When a surface Ni atom (bonded to 6 Al and 3 Ni, and to C of the adsorbate; 0.1 Å below the adsorbate-free surface's top heavy atom) beside intact adsorbed HCHO on bare NiAl(110) surface (areal coverage of 1.08 per square nanometer) is calculated with r2SCAN+rVV10, the smallest bonded Ni–Al distance is 2.34 Å, the longest Ni–Al bond length is 2.75 Å, the shortest Ni-Ni bond distance is 2.70 Å, the longest Ni–Ni bond length is 2.89 Å and the length of the Ni-C bond to the adsorbed species is 1.93 Å.